Crystal & Space group & Case & Method & Remark & Result \\
\hline
hydrogenated amorphous SiC with 42 atomic percent hydrogen (simulated as Si40C44H60) & - & one N2 molecule, most favorable site in one cell, center to nearest glass atom 2.27 Å before insertion, shortest contact after insertion 2.29 Å for N–H & r²SCAN on r²SCAN+rVV10 geometries & not checked against measurements; the glass is a bond-switching model & solution energy E_sol (gas-phase reference, negative = bound) 0.34 eV \\
neutral Ca atom interacting with a neutral Sc atom in vacuum & - & most stable electronic state found, E = 0 for the dissociated atoms & scalar-relativistic LDA & not checked against measurements & interaction potential at an internuclear distance of 1.1 Å 55.11 eV; interaction potential at an internuclear distance of 1.2 Å 36.99 eV; interaction potential at an internuclear distance of 1.3 Å 24.78 eV; interaction potential at an internuclear distance of 1.4 Å 16.41 eV; interaction potential at an internuclear distance of 1.5 Å 10.71 eV; interaction potential at an internuclear distance of 1.6 Å 6.888 eV \\
amorphous SiO2 with 4.1 OH/nm² & - & band of the Si-O stretch of OH bonded to Si (mixed with the motion of the slab's own bonds; the higher in wavenumber of 2 such; one mode per cell) at the reacting site before the step O-H* + SiPh(OMe)3 → O-SiPh(OMe)2* + MeOH, in-plane cell area of 1.5 nm² & r²SCAN+rVV10 & one small patch, and a learned potential made the glass & average length of the bonds undergoing the stretching vibration 1.620 Å; axial component of the bond's Cartesian interatomic force constant 28.6 eV/Å²; weight of the assigned motion in the band 66 % \\
amorphous InGaZnO4 & - & O atom (bonded to 2 In and 1 Ga; 2.82 Å from the defect) at an O vacancy holding one H (charge +1; as H on metal; the missing O was bonded to 2 Ga and 1 Zn; nearest metals Ga at 1.8 Å, Zn at 1.8 Å, Ga at 2.9 Å, Zn at 3.8 Å and Ga at 3.9 Å) & r2SCAN & not checked against measurements; a learned potential made the glass; without the cell's charged background, about 0.2 eV higher per unit of positive charge; with the core hole its sign may differ & initial-state O 1s core-level binding energy shift relative to the O average in the defect-free film 0.00 eV; O 1s BE shift (initial state only, same atom, defective minus pristine) 0.12 eV \\
fluorinated monoclinic HfO2(-111), with 18.3 F per nm² & - & surface Hf atom (bonded to 4 F and 4 O; 2.2 Å below the adsorbate-free surface's top heavy atom) beside intact adsorbed hexafluoroacetylacetone (enol), coverage 0.76 per nm² & PBEsol ΔSCF on r²SCAN+rVV10 geometries & its lab check passed, but had no case like this; the surface is metastable, as it has a lower form; a bond of the surface opens; less sure for a transition metal in a compound & Hf 4f7/2 binding energy shift relative to the substrate peak 1.05 eV \\
Mg-doped polar orthorhombic ZrO2 (Pca2₁) with Mg on 3.12% of cation sites and charge-compensating vacancies on 1.56% of O sites & - & (111) film under +3% biaxial strain, one quasirandom Zr31MgO63 supercell, lowest of the unconstrained polarization-reversal paths found, 32 f.u. reversed & PBEsol & not checked against measurements; the polar phase is strongly distorted & polarization switching barrier 13.1 meV per formula unit \\
a-Si3N4 with 4.3 NH2/nm² and 4.3 NH/nm² & - & C atom (bonded to H, O and C, and to N of the surface) of intact adsorbed MeCHO, adsorbed at a surface density of 0.86 × 10¹⁴ per cm² & r²SCAN ΔSCF on r²SCAN+rVV10 geometries & its lab check passed, but had no case like this; one small patch, and a learned potential made the glass; the surface is metastable, as it has a lower form; at best metastable, as a reacted form is lower & C 1s BE (vs. E_vac of the adsorbate-free surface, one-point calibration to experiment) 291.09 eV \\
c-Si & - & divacancy (V2), charge -1, spin 1/2, about Cs symmetry, nucleus: Si with 3 Si at 2.34 to 2.35 Å, 5.89 Å from the atom with the most spin & r²SCAN on HSE06 geometries & the ground state is unsure; may not be the lowest state of this charge; may be spin-contaminated; not the lowest state that a search found; the isotropic part lacks core polarization & ²⁹Si a_iso 307 MHz; ²⁹Si anisotropic HFCC A_aniso (A∥ = A_iso + 2A_aniso) 43.8 MHz \\
gas-phase dissociation InHEt → InEt + H & - & - & ωB97M-V//ωB97X-D3(BJ) & not checked against measurements & bond dissociation energy (BDE) at 0 K 1.47 eV \\
pristine (111) facet of Au & - & ordered monolayer of the phosphonic acid C6H7O3P (R-PO(OH)2 → RPO3H* + ½ H2, R = phenyl), surface density 3.92 molecules per nm², 2 in each cell & BEEF-vdW on rev-vdW-DF2 geometries & not checked against measurements; without the herringbone reconstruction & energy change per molecule on reaction of the gas with the uncoated surface (negative if energy is released) -0.19 eV; bare-substrate work function 5.39 eV \\
amorphous phase of In-Ga-Zn-O with 10:1:1 cation stoichiometry & - & In atom (bonded to 5 O; 3.59 Å from the defect) at an O vacancy (charge 0; the missing O was bonded to 2 In and 1 Ga; nearest metals Ga at 1.8 Å, In at 2.1 Å, In at 2.6 Å, In at 3.1 Å and In at 3.2 Å) & r2SCAN & not checked against measurements; a learned potential made the glass; it may ionize in a larger cell; with the core hole its sign may differ & initial-state In 1s core-level binding energy shift relative to the In average in the defect-free film -0.22 eV; In 1s BE shift (initial state only, same atom, defective minus pristine) 0.00 eV \\
SiMe4 adsorbed on hydroxylated α-Al2O3(0001), with 15.3 bridging OH per nm² & - & coverage 0.73 per nm², intact & r²SCAN+rVV10 & - & slab deformation energy 0.02 eV; ΔE_def of the adsorbate 0.01 eV; interaction energy of the strained adsorbate and surface in the distortion/interaction analysis -0.47 eV; E_ads,nl (nonlocal dispersion part of the adsorption energy) -0.29 eV \\
Mo & Im-3m & self-supporting film (orientation (100), thickness 0.95 nm), 6-atomic-layer-thick film & RPBE on rescaled r²SCAN geometries & - & N(E_F) 0.863 states/(eV atom) \\
the gas-phase ion-pair formation e⁻ + MoO2(NEt2) → MoO(NEt2)⁺ (rearranged) + O⁻ + e⁻ & - & - & r²SCAN-D4//ωB97X-D3(BJ) & not checked against measurements & thermodynamic threshold energy at 0 K 12.08 eV \\
Σ5 (310)[001] symmetric tilt grain boundary in fluorite NiSi2 & - & - & r2SCAN & - & closest Ni-Ni approach 2.43 Å; shortest nickel-silicon distance 2.19 Å; closest Si-Si approach 2.37 Å \\
reactant-side complex (gas-phase ligand exchange, SiCl(CH3)3 + Al(CH3)3 → Si(CH3)4 + Al(CH3)2Cl) & - & spin singlet & PBE0-D3(BJ)//ωB97X-D3(BJ) & not checked against measurements & ΔH(298 K) relative to separated reactants -37.0 kJ mol⁻¹ \\